First-principles data

crystal & space group & case & functional & remark & result \\
\hline
molybdenum sulfide selenide & C2/m, No. 12 & - & r2SCAN+rVV10 & doubtful: it includes the strain energy of another functional's geometry & formation enthalpy -0.9 eV/atom \\
W2GeSi3 & Cmmm & neutral H interstitial, 24-atom cell, from the pure elements & PET-OMat-S (machine-learned potential) & - & energy of formation 1.3 eV \\